Task: estimate the GGA-PBEsol result for a neutral Sb-on-Co antisite defect (Sb_Co) in CoSb3 skutterudite (in the antimony-rich limit, using a cell of 32 atoms) (remark: doubtful).
Answer: defect formation energy 3.40 eV

Q: What does GGA-PBEsol give for a (10-10)-oriented surface of AuCdSn2 (#164) (15.6 Å thick film)?
A: The surface energy is 0.60 J/m2.

Q: What does r²SCAN give for Sn4S5Se3 (#160)?
A: The volume is 25.0 Å³/atom.

Q: What does PBE+D3(BJ) give for a (11-20)-oriented surface of GaAlSb2 (#160) (4.4 Å thick film)?
A: The computed smallest direct gap is 1.382 eV.